{"formula": "intermetallic Ni5Cu3In4", "sg": "P3m1", "case": "Pd at the Cu position (next to 5 In and 9 Ni), 1 in 9", "xc": "GAM", "remark": "doubtful: it includes the strain energy of another functional's geometry", "substitutional energy [eV]": -0.63}
{"formula": "intermetallic Ca3La3Sn4", "sg": "Amm2", "case": "Y at the La position (site 1 of 2), 1 in 9", "xc": "r²SCAN", "substitutional energy [eV]": 0.31}
{"formula": "stannite Cu2CdSnSe4", "sg": "I-42m", "case": "As substituting for Se, 1 in 16", "xc": "rev-vdW-DF2", "remark": "doubtful: it includes the strain energy of another functional's geometry", "substitutional energy [eV]": 0.92}
{"formula": "half-Heusler TiPtGe", "sg": "F-43m", "case": "Na substituting for Ge, 1 in 8", "xc": "HSE06", "remark": "doubtful: it includes the strain energy of another functional's geometry", "substitutional energy [eV]": 4.38}